First-principles data

homogeneous gas-phase protolytic reaction between MoO₂I₂ and H₂O₂ producing MoO₂(OOH)I and HI / PBE0-D3(BJ)//ωB97X-D3(BJ) (remark: the same calculation in ωB97M-V missed its lab check on activation energies) / activation enthalpy at 298 K (from separated reactants, singlet path) 39.7 kJ/mol
ligand-exchange pathway from TiF₄ + SiCl(CH₃)₃ to TiClF₃ + SiF(CH₃)₃ in the gas phase / PBE0-D3(BJ)//ωB97X-D3(BJ) (remark: not checked against measurements) / activation enthalpy at 298 K (from separated reactants, singlet path) 72.2 kJ/mol
homogeneous gas-phase protolytic reaction between Sn(CH₃)₂Cl₂ and HCl producing Sn(CH₃)Cl₃ and CH₄ / PW6B95-D3(BJ)//ωB97X-D3(BJ) (remark: the same calculation in ωB97M-V missed its lab check on activation energies) / activation enthalpy at 298 K (from separated reactants, singlet path) 111.0 kJ/mol
the gas-phase ligand exchange V(N(CH3)2)4 + Si2H6 → VH(N(CH3)2)3 + CH3N(CH3)SiH2SiH3 / PW6B95-D3(BJ)//ωB97X-D3(BJ) (remark: not checked against measurements; the saddle lies below the separated products) / activation enthalpy at 298 K (from separated reactants, doublet path) 36.7 kJ/mol
gas-phase abstraction by atomic Cl from Ni(tmeda)Cl₂, giving Ni(CH₃N(CH₂)CH₂CH₂N(CH₃)CH₃)Cl₂ and HCl, tmeda: tetramethylethylenediamine / ωB97M-V//ωB97X-D3(BJ) (remark: this method missed its lab check on activation energies; spin-contaminated; part of the path wasn't followed, so the barrier may be higher; a lower saddle may exist) / activation enthalpy at 298 K (from separated reactants, doublet path) 64.9 kJ/mol
gas-phase oxidative addition of Si₂H₆ to Mo(CH₂CHCHCH₂)₂ to form Mo(CH₂CHCHCH₂)₂(SiH₃)₂ / PW6B95-D3(BJ)//ωB97X-D3(BJ) (remark: the same calculation in ωB97M-V missed its lab check on activation energies) / activation enthalpy at 298 K (from separated reactants, triplet path) 7.5 kJ/mol
gas-phase ligand exchange Mo((CH3)3CN)2(N(CH3)2)2 + SiH2Cl2 → MoH((CH3)3CN)2(N(CH3)2) + SiHCl2N(CH3)2 / r²SCAN-D4//ωB97X-D3(BJ) (remark: not checked against measurements) / activation enthalpy at 298 K (from separated reactants, singlet path) -7.8 kJ/mol
homogeneous gas-phase protolytic reaction between Nb(CH₃)₃Cl₂ and CH₃OH producing Nb(CH₃O)(CH₃)₃Cl and HCl / PBE0-D3(BJ)//ωB97X-D3(BJ) (remark: the same calculation in ωB97M-V missed its lab check on activation energies) / activation enthalpy at 298 K (from separated reactants, singlet path) 14.1 kJ/mol
homogeneous gas-phase protolytic reaction between Ta(CH₃)₂(OH)Cl₂ and H₂O producing Ta(CH₃)(OH)₂Cl₂ and CH₄ / PBE0-D3(BJ)//ωB97X-D3(BJ) (remark: the same calculation in ωB97M-V missed its lab check on activation energies) / activation enthalpy at 298 K (from separated reactants, singlet path) 25.4 kJ/mol
reaction of MoI₄ with SiH₂Cl₂ to form Mo(SiHCl₂)I₃ and HI in the gas phase / r²SCAN-D4//ωB97X-D3(BJ) (ωB97X-V for some structures) (remark: not checked against measurements) / activation enthalpy at 298 K (from separated reactants, triplet path) 102.8 kJ/mol
the gas-phase abstraction Mo((CH3)3CN)2Cl2 + SiH3 → Mo((CH3)3CN)2Cl + SiH3Cl / ωB97M-V//ωB97X-D3(BJ) (remark: this method missed its lab check on activation energies) / activation enthalpy at 298 K (from separated reactants, doublet path) -46.2 kJ/mol
the gas-phase oxidative addition PtCl2(CO)2 + GeH4 → PtH(GeH3)Cl2(CO)2 / PW6B95-D3(BJ)//ωB97X-D3(BJ) (remark: the same calculation in ωB97M-V missed its lab check on activation energies) / activation enthalpy at 298 K (from separated reactants, singlet path) 87.6 kJ/mol
protolysis reaction InCl₃(g) + CH₃C(O)OH(g) → In(CH₃C(O)O)Cl₂(g) + HCl(g) / CCSD(T)//ωB97X-D3(BJ) (remark: the same calculation in ωB97M-V missed its lab check on activation energies; its basis overbinds saddles with such heavy atoms, so the barrier is probably too low) / activation enthalpy at 298 K (from separated reactants, singlet path) -18.4 kJ/mol
gas-phase abstraction Sc(Me-amd)Cp2 + CH3 → Sc(CH3NC(CH3)NCH2)Cp2 + CH4, Me-amd: N,N'-dimethylacetamidinate / PW6B95-D3(BJ)//ωB97X-D3(BJ) (remark: the same calculation in ωB97M-V missed its lab check on activation energies) / activation enthalpy at 298 K (from separated reactants, doublet path) 15.2 kJ/mol
abstraction Ti(CH₃)Cl₃(g) + NH₂(g) → Ti(CH₂)Cl₃(g) + NH₃(g) / r²SCAN-D4//ωB97X-D3(BJ) (remark: the same calculation in ωB97M-V missed its lab check on activation energies) / activation enthalpy at 298 K (from separated reactants, doublet path) 1.9 kJ/mol
homogeneous gas-phase protolytic reaction between Nb(CH₃)₃Cl₂ and HCOOH producing Nb(HCOO)(CH₃)₂Cl₂ and CH₄ / ωB97M-V//ωB97X-D3(BJ) (remark: this method missed its lab check on activation energies) / activation enthalpy at 298 K (from separated reactants, singlet path) 9.9 kJ/mol
gas-phase reaction of Rh(C₂H₄)₂(acac) with SiH₂Cl₂ to give Rh(SiH₂Cl)(C₂H₄)₂(acac)Cl, acac: acetylacetonate / ωB97M-V//ωB97X-D3(BJ) (remark: this method missed its lab check on activation energies; part of the path wasn't followed, so the barrier may be higher) / activation enthalpy at 298 K (from separated reactants, singlet path) 66.7 kJ/mol
ligand-exchange pathway from SnH₃Cl + BH₃ to SnH₄ + BH₂Cl in the gas phase / r²SCAN-D4//ωB97X-D3(BJ) (remark: not checked against measurements) / activation enthalpy at 298 K (from separated reactants, singlet path) -9.1 kJ/mol
abstraction reaction AlH(CH₃)₂ + Br → AlH(CH₂)(CH₃) + HBr in the gas phase / PW6B95-D3(BJ)//ωB97X-D3(BJ) (remark: the same calculation in ωB97M-V missed its lab check on activation energies; the saddle lies below the separated products) / activation enthalpy at 298 K (from separated reactants, doublet path) 25.6 kJ/mol
homogeneous gas-phase protolytic reaction between WHF₅ and H₂ producing WH₂F₄ and HF / r²SCAN-D4//ωB97X-D3(BJ) (remark: the same calculation in ωB97M-V missed its lab check on activation energies) / activation enthalpy at 298 K (from separated reactants, singlet path) 102.6 kJ/mol
the gas-phase protolysis HfF4 + CH3CH(CH3)OH → Hf(CH3CH(CH3)O)F3 + HF / PW6B95-D3(BJ)//ωB97X-D3(BJ) (remark: the same calculation in ωB97M-V missed its lab check on activation energies; the saddle lies below the separated products) / activation enthalpy at 298 K (from separated reactants, singlet path) -11.4 kJ/mol
gas-phase reaction Hf(MeCp)2(CH3)2 + cyclo[OSiH2OSiH2] → Hf(OSiH2OSiH2(cyclo[C(CH3)CHCHCHCH]))(MeCp)(CH3)2, second reactant: a molecular model of a siloxane ring of two Si; surface modeled: silica / r²SCAN-D4//ωB97X-D3(BJ) (remark: not checked against measurements; part of the path wasn't followed, so the barrier may be higher) / activation enthalpy at 298 K (from separated reactants, singlet path) 71.0 kJ/mol
homogeneous gas-phase protolytic reaction between GeCl₄ and H₂O₂ producing GeCl₃OOH and HCl / PBE0-D3(BJ)//ωB97X-D3(BJ) (remark: the same calculation in ωB97M-V missed its lab check on activation energies) / activation enthalpy at 298 K (from separated reactants, singlet path) 86.1 kJ/mol
ligand-exchange pathway from TaH(CH₃)₃Cl + SiH₄ to TaH₂(CH₃)₃ + SiH₃Cl in the gas phase / ωB97M-V//ωB97X-D3(BJ) (remark: not checked against measurements; the saddle lies below the separated products) / activation enthalpy at 298 K (from separated reactants, singlet path) 84.1 kJ/mol
homogeneous gas-phase protolytic reaction between HfCl₄ and HBr producing HfBrCl₃ and HCl / PBE0-D3(BJ)//ωB97X-D3(BJ) (remark: the same calculation in ωB97M-V missed its lab check on activation energies) / activation enthalpy at 298 K (from separated reactants, singlet path) 10.9 kJ/mol
homogeneous gas-phase protolytic reaction between B(CH₃)(OH)₂ and H₂O producing B(OH)₃ and CH₄ / PBE0-D3(BJ)//ωB97X-D3(BJ) (remark: the same calculation in ωB97M-V missed its lab check on activation energies) / activation enthalpy at 298 K (from separated reactants, singlet path) 136.8 kJ/mol
the gas-phase ligand exchange ZrCl4 + GeH4 → ZrHCl3 + GeH3Cl / PBE0-D3(BJ)//ωB97X-D3(BJ) (remark: not checked against measurements; the saddle lies below the separated products) / activation enthalpy at 298 K (from separated reactants, singlet path) 130.8 kJ/mol
the gas-phase protolysis SiH3F + H2 → SiH4 + HF / CCSD(T)//ωB97X-D3(BJ) (remark: the same calculation in ωB97M-V missed its lab check on activation energies) / activation enthalpy at 298 K (from separated reactants, singlet path) 253.5 kJ/mol
homogeneous gas-phase protolytic reaction between BBr₂Cl and HCl producing BBrCl₂ and HBr / PBE0-D3(BJ)//ωB97X-D3(BJ) (remark: the same calculation in ωB97M-V missed its lab check on activation energies) / activation enthalpy at 298 K (from separated reactants, singlet path) 65.5 kJ/mol
ligand-exchange pathway from SiH₂I₂ + Ga(CH₃)₃ to SiHI₂CH₃ + GaH(CH₃)₂ in the gas phase / r²SCAN-D4//ωB97X-D3(BJ) (remark: not checked against measurements) / activation enthalpy at 298 K (from separated reactants, singlet path) 68.4 kJ/mol
ligand-exchange pathway from GeH₃Cl + SiH₄ to GeH₄ + SiH₃Cl in the gas phase / CCSD(T)//ωB97X-D3(BJ) (remark: not checked against measurements; its basis overbinds saddles with such heavy atoms, so the barrier is probably too low) / activation enthalpy at 298 K (from separated reactants, singlet path) 190.9 kJ/mol
homogeneous gas-phase protolytic reaction between Si(NH₂)₃(OCH₃) and NH₃ producing Si(NH₂)₄ and CH₃OH / CCSD(T)//ωB97X-D3(BJ) (remark: the same calculation in ωB97M-V missed its lab check on activation energies) / activation enthalpy at 298 K (from separated reactants, singlet path) 116.4 kJ/mol